Simulation summary

Crystal; Space group; expt.; Theory; Electronic permittivity in HSE06
C1 N2 Sn1; R-3m; -; HSE06, on the structure from r2SCAN; 7.03
rhombohedral gallium trifluoride; -; -; HSE06, on the structure from r2SCAN; 2.16
potassium lanthanum sulfide; R-3m; -; HSE06, on the structure from r2SCAN+rVV10; 4.26
zinc-blende InSb; F-43m; electronic permittivity 15.68 (cubic); HSE06, on the structure from r2SCAN+rVV10; 14.08